Computed values

- NiRhIr6 (space group P4/mmm, tetragonal): r²SCAN with spin–orbit coupling orbital magnetic moment of nickel with spins along c 0.017 μ_B, Ni orbital moment for magnetization along the a axis 0.006 μ_B
- RbWO(P2O7) (space group P21/c, monoclinic), at T = 300 K: r²SCAN+U κL ∥ a (within one 100 nm grain) 1.3 W/(m·K), κL ∥ c (within one 100 nm grain) 0.76 W/(m·K)
- Zn4B6O13 (space group I-43m, cubic), at T = 300 K: DFT (r2SCAN) median group velocity vg of the heat carriers 4.3 km/s
- VFeZn2 (space group I4/mmm, tetragonal): r²SCAN with spin–orbit coupling MAE/V 0.21 MJ/m³, magnetic anisotropy energy (MAE) 0.035 meV per magnetic atom, μ₀H_a 2.6 T, magnetic hardness parameter √(K/(μ₀M_s²)) 2.50, theoretical (BH)_max 9 kJ/m³
- NiPd6Ag2 (space group Fmmm, orthorhombic): r²SCAN with spin–orbit coupling MAE/V 0.22 MJ/m³, magnetic anisotropy energy (MAE) 0.18 meV per magnetic atom
- LaMg3Bi3 (space group R-3, rhombohedral), Zr on the La site (Zr_La): DD-RSH-CAM ε(+/0) − Ev 0.38 eV, Ec − ε(+/0) 0.56 eV, ε(0/-) − Ev 0.83 eV, Ec − ε(0/-) 0.11 eV
- Cu2Al2Se3S (space group C2, monoclinic): DFT (r2SCAN) m_pol (holes) 0.89 mₑ
- ScZr2Co9 (space group R-3m, rhombohedral): r²SCAN with spin–orbit coupling MAE/V 1.44 MJ/m³, magnetic anisotropy energy (MAE) 0.16 meV per magnetic atom, μ₀H_a 4.4 T, magnetic hardness parameter √(K/(μ₀M_s²)) 1.62, theoretical (BH)_max 137 kJ/m³
- SrAu2 (space group I41/amd, tetragonal), Mössbauer hyperfine parameters of 197Au: DFT (r2SCAN) ΔEQ(Au) 3.41 mm/s, Vzz at the Au nucleus 30.4 ×10²¹ V/m², asymmetry parameter of the electric field gradient at Au 0.60
- BiMnWO6 (space group Cc): r²SCAN+U rms vibrational amplitude of Bi in the a direction at 298 K 0.094 Å, r.m.s. amplitude of vibration of bismuth parallel to the b axis at 298 K 0.088 Å, rms vibrational amplitude of bismuth in the c direction at 298 K 0.082 Å, rms vibrational amplitude of Mn in the a direction at 298 K 0.066 Å, r.m.s. amplitude of vibration of manganese parallel to the b axis at 298 K 0.070 Å, rms vibrational amplitude of manganese in the c direction at 298 K 0.089 Å
- Li2TeO3 (space group C2/c): r²SCAN+rVV10 and r²SCAN Fröhlich α (holes) 4.64, hole polaron binding energy 361 meV
- SrRhIrP2 (space group I-4m2, tetragonal), Mössbauer hyperfine parameters of 193Ir: DFT (r2SCAN) ΔEQ(Ir) 0.26 mm/s, Vzz at the Ir nucleus 1.68 ×10²¹ V/m², asymmetry parameter of the electric field gradient at Ir 0.00